Computed values

According to PBEsol, NbTiHfSi6(110) surface [Imm2] (film thickness 6.9 Å) has a surface energy of 1.72 J/m2.

According to BLYP, a (010) film of Ba3SnCl2 (about 10 Å thick (on the ordered crystal's own axes), with Sr for the outermost Ba) has a computed band gap of 0.00 eV.

According to SOGGA, O_N in NH4At [P-43m] (1 in every 8 substituted) (remark: doubtful: it includes the strain energy of another functional's geometry) has a substitution energy of 3.11 eV.

According to r2SCAN, ZnAg2Sc(010) surface [Cmcm] (film thickness 10.2 Å) has a work function of 3.48 eV.